First-principles data

formula, system, functional, remark, "transition-state destabilisation relative to the clean surface, both energies referenced to the gas (positive = less stable) [eV]"
reaction Ru(CH2CHCH2)2(cod)* → Ru(CH2CHCH2)(CH2CCH2)(cod)* + H* on Ru(0001) precovered with 7.5 NH per nm², "1.59 nm² cell, cod: 1,5-cyclooctadiene", r2SCAN+rVV10//rev-vdW-DF2, the same calculation in rev-vdW-DF2 missed its lab check on clean surfaces' barriers; the layer has a lower arrangement that the search missed; it binds differently on the clean surface, 0.94
reaction MoO2(acac)2* → MoO(acac)2* + O* on Mo(321) precovered with 5.4 CO per nm², "1.67 nm² cell, acac: acetylacetonate", optB88-vdW//rev-vdW-DF2, "the same calculation in rev-vdW-DF2 missed its lab check on clean surfaces' barriers; the surface itself rearranges; the layer rearranges into a higher form than its reference, and a lower one may exist; the clean surface was searched harder than the layer; it binds differently on the clean surface", 1.75
the reaction CH3CH2OH* → CH3CHOH* + H* on Rh(111) precovered with 1.9 acac per nm², "1.57 nm² cell, acac: acetylacetonate", optB88-vdW//rev-vdW-DF2, the same calculation in rev-vdW-DF2 missed its lab check on clean surfaces' barriers; the clean surface's cell may differ in width, -0.01